First-principles data

## Ni₄Si₂Ta₃ (space group Cmcm)
r²SCAN results
incompressibility: 245 GPa

## Ni3Ga3Al (space group Ia-3d)
r²SCAN results
shear modulus of elasticity: 80 GPa
Young's modulus: 205 GPa

## As₂Cl₉Rb₃ (space group P6₃/mmc)
r²SCAN results
formation energy from the elements: -1.48 eV per atom

## Sb₄Te (space group C2/m)
r2SCAN+D4 results
density: 6.38 g/cc
energy relative to competing phases: 38 meV atom⁻¹
DOS(E_F): 0.13 per eV per atom

## Cu3VO4 (space group C2/c), (31-2) surface, on: cation
r2SCAN+U results
CO adsorption energy at a metal or metalloid cation site: -1.41 eV
H₂O adsorption energy at a metal or metalloid cation site: -1.09 eV
relative energy of adsorption ΔE_ad(CO) − ΔE_ad(H₂O) at a surface metal or metalloid ion: -0.32 eV

## O₁₁Ta₄Tl₂ (space group C2/c)
HSE06 results
formation energy from the elements: -2.56 eV per atom

## Ir₁₈Ti₁₇Y (space group P4/mmm)
r²SCAN results
magnetic moment: 0.00 Bohr magnetons per atom

## Na4P2Se6 (space group P21/c)
HSE06 results
theoretical direct band gap: 2.88 eV
theoretical band gap with SOC: 2.81 eV

## Bi₄Pd₃ (space group C2/m), (111̄) facet
r²SCAN results
electron work function: 4.21 eV

## Mg₂Se₄Sn (space group Cmmm)
HSE06 results
theoretical band gap E_g: 1.12 eV

## CeHf₃O₈ (space group P1)
r²SCAN results
atomic volume: 11.8 Å³ per atom

## Sc₂Si₄Ti₃ (space group P4₁2₁2)
r²SCAN results
density: 3.89 g/cc
energy relative to competing phases: -33 meV atom⁻¹
E_coh: 5.40 eV per atom
DOS(E_F): 0.67 per eV per atom

## InSnNb2S4 (space group Pmm2)
r2SCAN+rVV10 results
density: 5.51 g/cc
energy relative to competing phases: -1 meV atom⁻¹
E_coh: 5.03 eV per atom
DOS(E_F): 0.41 per eV per atom

## AtGdS (space group Pmmn)
r2SCAN+rVV10 results
magnetic moment: 0.00 Bohr magnetons per atom

## AuIn₂PdRh (space group Amm2)
a learned potential, on a structure that the potential relaxed and DFT didn't results
equilibrium volume V_0 from ML force field relaxation only (no DFT relaxation): 16.64 Å³ per atom
formation energy from a machine-learning potential on its own relaxed structure without DFT relaxation: -0.434 eV per atom
energy relative to competing phases from a machine-learning potential, on a geometry optimized with the potential but not with DFT: 47 meV atom⁻¹

## Ge3SiO8 (space group Cmmm)
HSE06 results
theoretical direct band gap: 4.44 eV

## Bi₃K₄O₁₂Sb (space group R3̄)
HSE06 results
theoretical band gap E_g: 2.81 eV

## Al₂BaF₂Mg₃O₁₀Si₂ (space group P1̄)
r²SCAN results
density: 3.53 g/cc
energy relative to competing phases: -27 meV atom⁻¹
E_coh: 6.04 eV per atom

## W4SiB4 (space group Immm), (001) surface
r²SCAN results
electron work function: 4.63 eV

## Lu2SeS2 (space group C2/c), Cl on S's site
a hydrogen-like model (on r2SCAN+rVV10's band mass) results
remark: a hydrogen-like estimate
DD-RSH-CAM donor ionization energy: 0.06 eV
distance of the deepest charge transition level from the closer band edge, calculated with DD-RSH-CAM: 0.06 eV

## Ti2Se3S (space group R-3m)
r²SCAN results
atomic volume: 21.9 Å³ per atom

## CuGaPt₂ (space group Pmmn)
r²SCAN results
magnetic moment: 0.00 Bohr magnetons per atom

## NaCaScWO6 (space group P21)
r2SCAN+U results
magnetic moment: 0.00 Bohr magnetons per atom

## Ag₄K₃Li₂S₁₂Sb₃ (space group I4̄)
r2SCAN+rVV10 results
magnetic moment: 0.00 Bohr magnetons per atom